Calculated properties

crystal; symmetry; theory; result
Y6NiRh5; Cmmm; r²SCAN; "unscreened plasma energy of free electrons 3.86 eV; least unscreened plasma energy over polarisations 3.63 eV; lowest plasmon 11.37 eV; plasmonic quality −ε1/ε2 at 633 nm 0.52; sunlight absorbed by an opaque piece 40 %; daylight through a 10 nm film 46 %"
tetragonal Hf2IrAu3; No. 99; r²SCAN; "unscreened plasma energy of free electrons 3.57 eV; least unscreened plasma energy over polarisations 2.31 eV; lowest plasmon 12.27 eV; sunlight absorbed by an opaque piece 53 %; daylight through a 10 nm film 25 %; width of hyperbolic range 0.00 eV"
tetragonal MoPd9Zn2; No. 123; r²SCAN; "unscreened plasma energy of free electrons 3.27 eV; least unscreened plasma energy over polarisations 2.14 eV; plasmonic quality −ε1/ε2 at 633 nm 0.39; sunlight absorbed by an opaque piece 33 %; daylight through a 10 nm film 16 %; width of hyperbolic range 0.00 eV"
monoclinic Sr3Ga4Ge4; No. 12; r²SCAN; "unscreened plasma energy of free electrons 3.16 eV; least unscreened plasma energy over polarisations 2.19 eV; lowest plasmon 13.18 eV; sunlight absorbed by an opaque piece 49 %; daylight through a 10 nm film 24 %; width of hyperbolic range 0.00 eV"